Simulation summary

HSE06 on r2SCAN geometries predicts that a Zn atom (bonded to 4 O; 2.70 Å from the defect) at interstitial H (charge -1; as a hydroxyl; nearest metals Ga at 2.4 Å, Ga at 2.7 Å, Ga at 2.7 Å, Zn at 2.7 Å and Zn at 2.7 Å) in amorphous oxide with a metal composition of In:Ga:Zn = 1:3:2 (remark: such values missed their lab check; a learned potential made the glass; metals trap two of the electrons, and in HSE06 such forms are almost never as stable as charge +1; includes a lasting rearrangement of the glass) has a quadrupole coupling C_Q of ⁶⁷Zn of 18.4 MHz.
DFT-r2SCAN predicts that a Zn atom (with a share of the trapped electrons; neighbours O at 1.91, 1.96 and 2.37 Å; nearest metal Zn at 2.43 Å; 1.7 Å from the defect) at an O vacancy (charge 0; the missing O was bonded to 4 Zn; nearest metals Zn at 1.6 Å, Zn at 1.7 Å, Zn at 1.8 Å, Zn at 2.5 Å and In at 3.0 Å) in amorphous indium zinc oxide with an atomic In:Zn ratio of 1:5 (remark: such values missed their lab check; a learned potential made the glass; it may ionize in a larger cell) has a quadrupole coupling C_Q of ⁶⁷Zn of 32.6 MHz and a field-gradient asymmetry η of 0.40.
LAK on r2SCAN geometries gives a Zn atom (bonded to 5 O; 2.41 Å from the defect) at interstitial H (charge +1; as a hydroxyl; nearest metals Ga at 2.4 Å, Zn at 2.4 Å, Zn at 2.7 Å, In at 3.0 Å and In at 3.2 Å) in amorphous In-Ga-Zn oxide (In:Ga:Zn = 3:1:1) (remark: such values missed their lab check; a learned potential made the glass) a quadrupole coupling C_Q of ⁶⁷Zn of 10.7 MHz.
LAK on r2SCAN geometries predicts that a Zn atom (bonded to 3 O; 3.67 Å from the defect) at an O vacancy (charge 0; the missing O was bonded to 2 Ga and 1 Zn; nearest metals Ga at 1.5 Å, Ga at 1.6 Å, Zn at 2.3 Å, Zn at 3.3 Å and Ga at 3.6 Å) in amorphous gallium zinc oxide with an atomic Ga:Zn ratio of 1:1 (remark: such values missed their lab check; a learned potential made the glass) has a quadrupole coupling C_Q of ⁶⁷Zn of 56.8 MHz.